When C2H7NO2S in P21/c, monoclinic is calculated with r²SCAN + spin-orbit coupling, the valence spin splitting is 0.00 meV, the valence spin splitting coefficient α is 0.00 eV Å, the conduction spin splitting is 0.00 meV and the conduction spin splitting coefficient α is 0.00 eV Å.

When PdF2 (palladium(II) fluoride) in P21/c, monoclinic is calculated with r²SCAN + spin-orbit coupling, the valence spin splitting is 0.00 meV, the valence spin splitting coefficient α is 0.00 eV Å, the conduction spin splitting is 0.00 meV and the conduction spin splitting coefficient α is 0.00 eV Å.

When CsAgCaBr4 in P21/m is calculated with r²SCAN + spin-orbit coupling, the valence spin splitting is 0.00 meV, the valence spin splitting coefficient α is 0.00 eV Å, the conduction spin splitting is 0.00 meV and the conduction spin splitting coefficient α is 0.00 eV Å.

When PbGe2I6 in R-3m, rhombohedral is calculated with r²SCAN + spin-orbit coupling, the valence spin splitting is 0.00 meV, the valence spin splitting coefficient α is 0.00 eV Å, the conduction spin splitting is 0.00 meV and the conduction spin splitting coefficient α is 0.00 eV Å.